Q: What does r2SCAN+rVV10 give for the band of the N-H stretch of hydrogen-bonded NH2 bonded to two Si (the higher in wavenumber of 2 such; one mode per cell) at the reacting site before the step N-MoCl4* + NH3 → N-MoCl3(NH2)* + HCl (earlier: MoCl5 binds at N-H and loses Cl as HCl; one surface proton had also moved) on β-Si3N4(0001) with 6.0 NH2 and 6.0 NH per nm² (1.5 nm² cell) (remark: such values missed their lab check in r2SCAN+rVV10)?
A: The harmonic wavenumber is 3193 cm-1 and the harmonic wavenumber with D in place of H is 2331 cm-1.

Task: estimate the r²SCAN result for a complex of the fluorine interstitial and the fluorine interstitial (F_i–F_i) in 4H-SiC (4H polytype, charge 0, C1 symmetry, local vibrational mode: the 2nd highest of 2, in a phonon gap) (remark: its lab check passed, but had no case like this).
Answer: harmonic wavenumber 644 cm-1

Q: What does rev-vdW-DF2 give for the band of the C-H stretch of CH3 bonded to N (the lower in wavenumber of 2 such; 2 modes per cell) at the reacting site after the step Ge-H* + SiMe3(NMe2) → Ge-NMe2* + SiHMe3 on Ge(100)-(2×1), with one H on each dimer atom (1.3 nm² cell) (remark: the product may have lower forms)?
A: The harmonic wavenumber (intensity-weighted mean) is 2830 cm-1.

Task: estimate the RPBE at r2SCAN's lattice result for a complex of substitutional tin and the carbon interstitial (Sn_Si–C_i) in Si-I (charge 0, Cs symmetry, local vibrational mode: the 2nd highest of 3).
Answer: harmonic wavenumber (64-site cell, one k-point) 851 cm-1

Task: estimate the r²SCAN result for Sc on Ga's site next to interstitial H in wurtzite GaN (P63mc) (charge +1, Cs symmetry, local vibrational mode: the 5th highest of 5, mostly of atoms other than the defect's H, in a phonon gap) (remark: its lab check passed, but had no case like this).
Answer: harmonic wavenumber 479 cm-1 and harmonic wavenumber (¹⁵N in place of ¹⁴N at an N 1.02 Å from the defect's H) 467 cm-1

Task: estimate the ωB97X-D3(BJ) result for gaseous GaCl2⁺ (singlet, cation of: gallium dichloride).
Answer: harmonic wavenumber (mode 1 of 4 in ascending order) 116 cm-1, harmonic wavenumber (mode 2 of 4 in ascending order) 116 cm-1, harmonic wavenumber (mode 3 of 4 in ascending order) 435 cm-1 and harmonic wavenumber (mode 4 of 4 in ascending order) 621 cm-1

Task: estimate the GGA-PBEsol result for the band of the bend of NH bonded to Hf and N (mixed with the Hf-N stretch of NH bonded to Hf and N; the lower in wavenumber of 2 such; one mode per cell) at the reacting site after the step O-HfCl3* + N2H4 → O-HfCl2(NHNH2)* + HCl (earlier: HfCl4 binds at O-H and loses Cl as HCl) on α-cristobalite SiO2(101) with 4.9 single silanols per nm² (1.6 nm² cell) (remark: such values missed their lab check in r2SCAN+rVV10; the product may have lower forms; less sure, as it couples to atoms that were held).
Answer: harmonic wavenumber 482 cm-1

Task: estimate the r²SCAN result for the carbon interstitial (C_i) in β-Ga2O3 (C2/m) (charge 0, at a 3-fold site of O, C1 symmetry, local vibrational mode: the 2nd highest of 2, an asymmetric Ga-C-Ga stretch) (remark: its lab check passed, but had no case like this).
Answer: harmonic wavenumber 877 cm-1 and harmonic wavenumber (¹³C in place of ¹²C at the defect's C) 846 cm-1

Task: estimate the ωB97X-D3(BJ) result for gaseous Zn(NH2)⁻ (singlet, anion of: amidozinc).
Answer: harmonic wavenumber (mode 1 of 6 in ascending order) 322 cm-1, harmonic wavenumber (mode 2 of 6 in ascending order) 404 cm-1, harmonic wavenumber (mode 3 of 6 in ascending order) 490 cm-1, harmonic wavenumber (mode 4 of 6 in ascending order) 1530 cm-1, harmonic wavenumber (mode 5 of 6 in ascending order) 3447 cm-1 and harmonic wavenumber (mode 6 of 6 in ascending order) 3546 cm-1

Q: What does r²SCAN give for C on O's site next to interstitial H in HfO2 (Pca21) (charge -3, at a 4-fold site of O, C1 symmetry, local vibrational mode: the 4th highest of 4) (remark: its lab check passed, but had no case like this)?
A: The harmonic wavenumber is 846 cm-1 and the harmonic wavenumber (¹³C in place of ¹²C at the defect's C) is 821 cm-1.

Q: What does PBEsol at r2SCAN's lattice give for Ca on Zr's site next to interstitial H in monoclinic ZrO2 (P21/c) (charge -1, C1 symmetry, local vibrational mode: the highest of 2, mainly a stretch of O-H) (remark: rough, as the stretch pulls hard on its neighbours)?
A: The harmonic wavenumber is 2872 cm-1.

Q: What does ωB97X-D3(BJ) give for gaseous AsO2Br⁻ (doublet, anion of: bromodioxoarsenic)?
A: The harmonic wavenumber (mode 1 of 6 in ascending order) is 162 cm-1, the harmonic wavenumber (mode 2 of 6 in ascending order) is 166 cm-1, the harmonic wavenumber (mode 3 of 6 in ascending order) is 262 cm-1, the harmonic wavenumber (mode 4 of 6 in ascending order) is 320 cm-1, the harmonic wavenumber (mode 5 of 6 in ascending order) is 894 cm-1 and the harmonic wavenumber (mode 6 of 6 in ascending order) is 919 cm-1.